formula	symmetry	case	functional	calculated band gap [eV]
Y4CSn2	I4/mmm	(100) surface, 7.1 Å film	HISS	0.00
TaV5W6	-	(001) film, about 13 Å thick ({110} on the underlying cubic axes)	HISS	0.00
Ti2ZnAl3	P2/m	-	r²SCAN+D3(BJ)-ATM	0.00
Al2Ga2Ag3CuTe8	C2, No. 5	-	HSE06	0.95
Ir3Al4	R-3m	-	PBEsol	0.00
Ir-Ni-Ga compound Ir6NiGa5	Immm, No. 71	-	HSE06	0.00
Y-Ni-Cu compound YNi2Cu4	-	thin (101)-oriented layer, ~8 Å thick, indexed on the ordered crystal's axes, outermost Cu replaced by Au	HSE03	0.00
AlGa3InP3As2	C222, No. 21	-	r2SCAN	1.59
Al2TeSSe	Cc, No. 9	-	HSE06	3.34
Ge2Si5C	Cm, No. 8	(010) face, 7.3 Å thick layer	HSE06	0.86
tantalum tungsten sulfide (TaWS4)	Pmmn, No. 59	2D form, 3 ML	HSE06+D3(BJ)	0.00
lanthanum iridium antimonide (LaIrSb)	P-62m, No. 189	-	HSE06	0.00
BaCaSn	-	(001) film, about 10 Å thick, with Sr for the outermost Ba	MVS	0.87
Ca-Ir-In compound Ca2Ir2In	-	thin (100)-oriented layer, ~10 Å thick, indexed on the ordered crystal's axes, outermost Ca replaced by Y	r2SCAN	0.00
barium iridium arsenide (BaIrAs2)	-	thin (001)-oriented layer, ~11 Å thick, indexed on the ordered crystal's axes, outermost Ir replaced by Ni	HISS	0.00
tantalum carbide (Ta3C2)	R-3c, No. 167	(10-11) face, 6.7 Å thick layer	r2SCAN	0.00